[PBEsol] amorphous SiO2 with 4.1 OH per nm², band of the antisymmetric C-H stretch of CH3 bonded to N (the 2nd highest in wavenumber of 3 such; one mode per cell) at the reacting site after the step O-H* + O-Hf(C5H5)(NMe2)2* → (O)2Hf(C5H5)(NMe2)* + HNMe2 (earlier: HfCp(NMe2)3 binds at O-H and loses NMe2 as HNMe2), 1.5 nm² cell (remark: not checked against measurements; one small patch, and a learned potential made the glass; the product may have lower forms; rough, from few k-points): infrared band strength per cell, summed over the two in-plane axes = 17 km/mol
[PBEsol] Si(001)-2×1 with adsorbed H on all spectator sites, band of the umbrella of SiH3 bonded to Ge (mixed with the umbrella of SiH3 bonded to Si; one mode per cell) at the reacting site after the step Si2H6(g) → SiH3* + SiH3* (at the two atoms of one dimer (bare Si and bare Ge)), supercell cross-section 2.4 nm² (remark: not checked against measurements; the product may have lower forms; rough, from few k-points): infrared band strength per cell, summed over the two in-plane axes = 270 km/mol
[PBEsol] β-Si3N4(0001) with 6.0 NH2 and 6.0 NH per nm², band of the symmetric N-H stretch of weakly hydrogen-bonded NH2 bonded to Si (4 modes per cell) at the reacting site before the step N-H* + SiMe3(NMe2) → N-SiMe2(NMe2)* + CH4, 1.5 nm² cell (remark: not checked against measurements): IR intensity per cell with the field normal to the surface = 7.7 km/mol
[r2SCAN+rVV10] HfO₂(1̄11) (monoclinic, hydroxylated, terminal OH 2.3/nm², bridging OH 2.3/nm²), band of the bend of CH bonded to two C (mixed with the skeletal bend at CH bonded to two C; skeletal bend at C bonded to two C and N; the 9th highest in wavenumber of 9 such; one mode per cell) at the reacting site after the step OH* + aniline → NHPh* + H2O, supercell cross-section 1.3 nm² (remark: not checked against measurements; the product may have lower forms): IR intensity per cell with the field normal to the surface = 12 km/mol